Computed values

r2SCAN+rVV10 gives I-42d AgInTe2(001) on P42/mnm TiO2(100) a work of separation per unit area of 0.228 J m⁻², a shortest nearest-neighbour distance across the interface of 2.12 angstrom and an interface dipole barrier of -0.562 eV.